glassy GeSe₂, reaction Ge-Se + H2S → Ge-SH + H-Se of one molecule with one Ge-Se bond, single reaction site picked for a low TS: breaking bond 2.44 Å, first shell of attacked Ge 2 Se, first shell of leaving Se 2 Ge, angle at leaving atom 94° | r2SCAN+rVV10 (remark: a learned potential made the glass; the attacked bond doesn't fully break) | zero-point correction to the transition-state energy (relative to the free gas and the empty glass) -0.02 eV | zero-point correction to the reaction energy (from the free gas and the empty glass) 0.05 eV
dried amorphous SiO2, with strained, exposed Si and 1.4 free OH per nm², reaction O-H* + SiH3(NiPr2) → O-SiH3* + HNiPr2 (first ligand exchange), computational cell spanning 1.45 nm^2 | r2SCAN+rVV10 (remark: one patch of a glass that a learned potential made) | zero-point correction to the transition-state energy (relative to the separated reactants) 0.04 eV | zero-point correction to the reaction energy (from the separated reactants to the separated products) 0.04 eV
amorphous ZnSnO3, reaction Zn-O + H2 → Zn-H + H-O of one molecule with one Zn-O bond, at one 1.99 Å bond picked as typical, with the attacked Zn bonded to 4 O, and the leaving O to 4 Zn at angles of 90°, 109° and 113° to the bond | r2SCAN+rVV10 (remark: a learned potential made the glass; other bonds change too; reducing the cations instead may be far more favourable; a higher saddle may lie on the way) | zero-point correction to the transition-state energy (relative to the free gas and the empty glass) 0.09 eV
amorphous SiO₂ network averaging 1/6 OH group per Si atom (model stoichiometry Si₃₆O₇₅H₆), reaction Si-O + CH3OH → Si-OCH3 + H-O of one molecule with one Si-O bond, attack at the Si of one SiO4 unit, 1.64 Å bond taken as typical, leaving O shared by 2 Si with a bridging angle of 132° | r2SCAN+rVV10 (remark: the glass is a bond-switching model; leaves out any barrier to the bond's final parting; includes a lasting rearrangement of the glass) | zero-point correction to the transition-state energy (relative to the free gas and the empty glass) -0.03 eV
glassy Ga₂O₃, reaction Ga-O + H2S → Ga-SH + H-O of one molecule with one Ga-O bond, attack at the Ga of one GaO5 unit, 1.85 Å bond taken as typical, leaving O shared by 2 Ga with a bridging angle of 126° | r2SCAN+rVV10 (remark: a learned potential made the glass; other bonds change too; rough, as the saddle's unstable mode wasn't resolved; the attacked bond doesn't fully break) | zero-point correction to the transition-state energy (relative to the free gas and the empty glass) 0.10 eV
unpassivated Si(100) surface, p(2×2) reconstruction with buckled dimers, etch step COF2(g) → COF (on 2 Si) + F (on 1 Si) (COF2 breaking its C-F bond), in-plane supercell area: 1.18 nm2 | r2SCAN+rVV10 (remark: the saddle covers only a later part of the step) | zero-point correction to the transition-state energy (relative to the separated reactants) -0.01 eV
glassy HfSiO₄, reaction Si-O + NH3 → Si-NH2 + H-O of one molecule with one Si-O bond, single site picked for low TS energy, d(Si–O) = 1.59 Å, attacked Si coordination 4 O, leaving O coordination 1 Si + 1 Hf, ∠Si–O–Hf = 117° | r2SCAN+rVV10 (remark: a learned potential made the glass; other bonds change too; the attacked bond doesn't fully break) | zero-point correction to the transition-state energy (relative to the free gas and the empty glass) 0.06 eV | zero-point correction to the reaction energy (from the free gas and the empty glass) 0.11 eV
a-SiCN:H (21 at.% H, Si₄₆N₃₂C₂₆H₂₈), reaction Si-H + HBr → Si-Br + H2 of one molecule with one Si-H bond, one typical 1.5 Å bond, first coordination shell of the target Si: 1 × H at 1.50 Å and 3 × C at 1.78, 1.82, 1.97 Å, leaving H 1-fold coordinated by Si | r2SCAN+rVV10 (remark: the glass is a bond-switching model; other bonds change too; this glass's gap and easiest reactions may be those of defects) | zero-point correction to the transition-state energy (relative to the free gas and the empty glass) 0.05 eV